Computed values

Calculations on the carbon-vacancy pair (C_B–Vac_B) in h-BN (P6_3/mmc) (at the measured lattice, charge 0, Cs symmetry, atom: the defect's C, with 3 N as neighbours) with DFT (r2SCAN) yield an Einstein wavenumber ν̃_E in the stiffest direction with the remaining atoms held fixed of 1246 cm⁻¹, a ν̃_E (intermediate-stiffness axis, all other atoms fixed) of 1082 cm⁻¹ and a lowest vibrational wavenumber from the single-atom partial Hessian (all other atoms frozen) of 681 cm⁻¹.

With r2SCAN+rVV10//rev-vdW-DF2, we obtain for the reaction SiHF3* → SiHF2* + F* on Si-terminated ZrSi2(021) (axes c < a < b) (remark: not checked against measurements) an energy change of the surface reaction, each species adsorbed on its own of -0.83 eV.

With DFT-PBEsol, we obtain for Pd migration in bulk Rh (remark: the same calculation in r2SCAN missed its lab check) an Ea (diffusion, incl. any defect formation) of 3.94 eV.

With PBE0-D3(BJ)//ωB97X-D3(BJ), we obtain for the gas-phase dissociation ScCl2(NEt2) → ScCl2 + NEt2 (remark: not checked against measurements) a ΔE_diss(0 K) of 3.88 eV.

With rev-vdW-DF2, we obtain for the band of the symmetric Hf-O stretch of O bonded to C and Hf (mixed with the motion of the slab's own bonds; one mode per cell) at the reacting site after the step O-H* + Hf(OMe)4 → O-Hf(OMe)3* + MeOH on hydroxylated α-Al2O3(0001) with a bridging OH density of 15.3 nm⁻² (slab model with a cell area of 1.4 nm²) (remark: such values missed their lab check in r2SCAN+rVV10; the product may have lower forms; less sure, as it couples to atoms that were held) a wave number (harmonic) of 454 cm⁻¹.

Calculations on the aqueous first transition state for Si-N bond cleavage of Si(NHSiH3)(OH)2-NHSiH3, a Si3N4 cluster, by H3PO4 plus H3O⁺ (3 further explicit waters, etchant at 1 mol/L, its parts already together, associative path; at this point: Si-O forms) with ωB97M-V/SMD//B3LYP-D4 yield a WBI(Si–N_leaving) of 0.81, a q_IAO(central Si) of 1.83 e, an IAO atomic charge on the departing N atom of -1.19 e and a bond order (Wiberg) of the nascent Si–O bond of 0.17.

With DFT (r2SCAN), we obtain for the 12 O atoms (those within 4 Å of the defect) at an O vacancy (charge +2; the missing O was bonded to 4 In; nearest metals In at 2.3 Å, In at 2.4 Å, In at 2.4 Å, Zn at 2.8 Å and In at 3.3 Å) in amorphous 1:1:2 indium-gallium-zinc oxide (remark: not checked against measurements; a learned potential made the glass; includes a lasting rearrangement of the glass; without the cell's charged background, about 0.2 eV higher per unit of positive charge) a mean initial-state ΔEB(O 1s) relative to the same atoms with no defect of 0.09 eV.

With DFT (r2SCAN), we obtain for InSb (F-43m) at a substitutional C doping level of 9.0×10²⁰ cm⁻³ (In-site dopant fraction x = 6.25%) (neutral impurity centers of point symmetry -43m, periodically repeated, lattice vectors from the r2SCAN+rVV10 pristine crystal) (remark: not checked against measurements) an average distance from C to its nearest neighbors of 2.350 Å, an off-site displacement of the carbon atom of 0.00 Å and an average nearest-neighbor distance of the replaced atom in the undoped crystal of 2.824 Å.

Calculations on a single Cr adatom on bare NiAl(110) with RPBE (remark: the same calculation in r2SCAN+rVV10 missed its lab check on barriers) yield a lowest hopping diffusion barrier of 0.256 eV and a second-lowest directional hopping barrier for surface diffusion of 0.335 eV.

Calculations on N2H4* → NH2NH* + H* on Ir(111) precovered with 7.8 Cl/nm² (periodic surface cell of 1.03 square nanometres) with optB88-vdW//rev-vdW-DF2 (remark: the same calculation in rev-vdW-DF2 missed its lab check on clean surfaces' barriers; the layer rearranges into a higher form than its reference, and a lower one may exist; the barrier may be too high, as the path starts above the reactants' lowest state; the search may have missed a lower arrangement of the layer) yield an activation energy (Ea) relative to the adsorbed reactant state of 1.69 eV.

Calculations on Ge–Si oxidation by H2O2(aq) in SiGe modeled as the GeH2(SiH3)-SiH3 cluster (etchant 1 mol/L, concerted oxidation, no added explicit water molecules) with B3LYP-D4/C-PCM (remark: this method missed its lab check; ωB97M-V's barriers for Ge and SiGe are far above those from measured etch rates) yield a Gibbs free energy at 25 °C of the upper point relative to the lower point (points taken from the ωB97M-V barrier) of 166.9 kJ mol⁻¹.

With r2SCAN with HSE06 band edges + a polaron self-interaction correction, we obtain for boron incorporated on the scandium sublattice (B_Sc) in monoclinic ordered Sc0.125Al0.875N (Cm) (chemically ordered alloy) (remark: the host's gap may be too narrow) a (+/0) donor level above the valence band of 1.07 eV and a donor ionization energy (+/0) of 4.27 eV.